Simulation summary

Q: What does r²SCAN+rVV10//rev-vdW-DF2 give for the elementary step CH2CC* + * → CHCC* + H* on Mo(110) (remark: not checked against measurements)?
A: The ΔE of reaction with adsorbates at infinite separation is -0.52 eV.

Q: What does optB88-vdW//rev-vdW-DF2 give for the surface reaction Ru(CH2CHCH2)(ads) + O(ads) → Ru(ads) + CH2CHCH2O(ads) on Ru(0001) (remark: this method puts whole depositions too far uphill)?
A: The ΔE of reaction with adsorbates at infinite separation is 1.00 eV.

Task: estimate the rev-vdW-DF2//r²SCAN+rVV10 result for the reaction O-Zr(C5H5)(NMe2)2* + NH2 → O-Zr(C5H5)(NMe2)(NMeCH2)* + NH3 (hydrogen abstraction by a radical; following O-H* + ZrCp(NMe2)3 → O-Zr(C5H5)(NMe2)2* + HNMe2; the grafted Zr is bonded to one O of the surface) on α-cristobalite SiO2(101) with 4.9 single silanols per nm² (1.63 nm² cell) (remark: not checked against measurements).
Answer: ΔE_rxn (separated reactants → separated products) -0.96 eV, E(separated products) − E(separated reactants) at the best site found -1.02 eV, reaction energy from isolated reactants to adsorbed products (before desorption) -1.61 eV and energy change on desorption of the product molecule (adsorbed → gas) 0.65 eV